Within PBEsol, triclinic InGa$_3$Al$_2$P$_2$As$_4$ (P1, No. 1) (P1 chemical order, 43% hetero-pairs) is found to have an energy relative to the P1 ordering with 50% unlike pairs of 4.353 meV/atom.
Within PBEsol, triclinic Hg$_2$MgZn$_3$Se$_6$ (P1, No. 1) (P1 chemical order, 43% hetero-pairs) is found to have an energy relative to the P1 ordering with 50% unlike pairs of -1.292 meV/atom.
triclinic Cu$_2$ZnSnS$_3$Se (P1, No. 1) (P1 chemical order, 42% hetero-pairs) was studied in PBE0 (remark: doubtful: it includes the strain energy of another functional's geometry), where its energy relative to the P1 ordering with 50% unlike pairs equals 0.959 meV/atom.